Calculated properties

α-bismuth triselenide, Al atom occupying a Bi lattice site; r2SCAN+rVV10; distance from the Al atom to its nearest neighbour, Se (charge 0): 2.56 Å; displacement of the Al atom from the lattice site (charge 0): 0.22 Å